Calculated properties

| Formula | Space group | Theory | Result |
|---|---|---|---|
| NiFe2Br8 (nickel iron bromide) | C2/m | r2SCAN+U+rVV10 | distance to the convex hull 59 meV atom⁻¹; crystal density 4.19 g/cm³ |
| intermetallic La3Ag3Al8 | Immm | DFT-r2SCAN | avg. Im ε_inter for λ from 800 to 2500 nm 44 |
| intermetallic VRu2Rh | P4/mmm | DFT-r2SCAN | ratio of absorption cross-section to particle volume for a small sphere suspended in water at wavelengths of 400 to 700 nm 6.0 μm²/μm³; ratio of absorption cross-section to particle volume for a small sphere suspended in water at wavelengths of 700 to 1350 nm 2.5 μm²/μm³ |
| Ba2SrCu2 | P4/mbm | DFT-r2SCAN | absolute value of the nuclear quadrupole coupling constant of strontium 6.47 MHz; highest Sr NQR frequency 1.08 MHz; EFG tensor eigenvalue Vzz for Cu -2.48 ×10²¹ V/m²; Cu quadrupolar asymmetry parameter ηQ 0.97; absolute value of the nuclear quadrupole coupling constant of copper 13.2 MHz; highest Cu NQR frequency 7.57 MHz |
| Ca4 Cs7 N45 | P-1 | r2SCAN shifted to the HSE06 gap | principal refractive index at 589 nm (axis inclined 51° to c) 1.61; refractive index for 589 nm light polarised at an angle of 32° to the a-axis 1.76; n(589 nm) at 26° from the b axis 2.07 |
| intermetallic Y2Zn12Ga5 | R-3m | DFT-r2SCAN | lightness in the CIE L*a*b* color space 86; a* (CIELAB colour) 1; CIELAB b* -3; C* value in CIELAB color space 3 |
| Zr6FeSe2 (zirconium iron selenide) | P-62m | DFT-r2SCAN | net magnetic moment μ 0.13 Bohr magnetons per atom |
| Pd8CuP2 (palladium copper phosphide) | C2/m | DFT-r2SCAN | interband ε2 at 3 eV 10; interband ε2 at 5 eV 5.8 |
| Bi2 Si1 Zr6 | P-62m | DFT-r2SCAN | wavelength of the dip in reflectivity 460 nm; reflectivity at the dip wavelength 34 % |
| intermetallic Ca2Mg6Zn3 | P-62m | DFT-r2SCAN | electron occupation of the 3d subshell per zinc atom 10; DOS-weighted average of E − EF over occupied Zn 3d states -7.35 eV |
| Y2Ni3RhGa4 | P-4m2 | DFT-r2SCAN | Y-4d N(EF) per eV per Y atom 0.78; Ni-3d N(EF) per eV per Ni atom 0.51; Rh-4d N(EF) per eV per Rh atom 0.35; Ga-4s N(EF) per eV per Ga atom 0.045; Ga-4p N(EF) per eV per Ga atom 0.46 |
| Ca3NiPd2Pt6 | R-3m | DFT-r2SCAN | DOS at the Fermi level (SOC included) 0.54 per eV per atom |
| intermetallic WPd12Ga3 | P4/mmm | DFT-r2SCAN | volume 14.7 A^3/atom |
| CsRb2GaO3 (cesium rubidium gallium oxide) | C2/m | DFT-r2SCAN | distance to the convex hull 0.0 meV atom⁻¹; crystal binding energy relative to isolated atoms 3.65 eV atom⁻¹; crystal density 4.73 g/cm³ |
| intermetallic V2WPd | Cmmm | DFT-r2SCAN | mean Bader atomic volume of vanadium 11.3 Å³; mean Bader atomic volume of tungsten 18.0 Å³; mean Bader atomic volume of palladium 17.3 Å³ |
| Tl4CaCdO8 (thallium calcium cadmium oxide) | R3m | DFT-r2SCAN | mean Bader effective charge QB of Tl 1.56 e; mean Bader effective charge QB of Ca 1.59 e; mean Bader effective charge QB of Cd 1.30 e; mean Bader effective charge QB of O -1.14 e |